Formula	Symmetry	System	Theory	Mean nearest-neighbor separation [Å]	Slab thickness between the outermost nuclei [Å]	min. internuclear distance [Å]
HfNiSi2	P4/nmm	(100) surface, 14.6 Å film	r²SCAN	2.436	13.19	2.174